First-principles data

DFT (r2SCAN) gives Ba2SrGe2 in P21/c (remark: the magnetic order is undecided) a largest local moment of 0.04 μ_B, a saturation magnetization of 0.01 T and a Fermi-level spin polarization magnitude of 16 %.